First-principles data

Task: estimate the HSE06 result for K2AgAuH6 (space group I4/mmm).
Answer: theoretical band gap 2.61 eV

Q: What does r2SCAN give for NiGeSe (space group Pmn2_1, No. 31)?
A: The net magnetic moment is 0.00 μB per atom.

Q: What does r2SCAN give for CrB-type YGe?
A: The lowest optical vibration at Γ is 111 cm⁻¹ and the highest vibration at Γ, without the longitudinal shift is 208 cm⁻¹.

Q: What does HSE06 give for In3BS3 (space group P2_1/m, No. 11)?
A: The theoretical least direct gap is 1.62 eV.

Task: estimate the r2SCAN result for OsRuB2 (space group P-6m2, No. 187).
Answer: formation energy -0.31 eV per atom

Task: estimate the r2SCAN result for PtLa4O5 (space group P-3m1, No. 164).
Answer: density 7.57 g/cm³, energy above competing phases 44 meV/atom and cohesive energy 6.79 eV/atom

Task: estimate the PBEsol result for SrLaTa2N5 (space group P4/mmm).
Answer: net magnetic moment 0.00 μB per atom

Task: estimate the r2SCAN+rVV10 result for Mn4Se3S (space group Pmm2, No. 25).
Answer: volume 18.8 Å³ per atom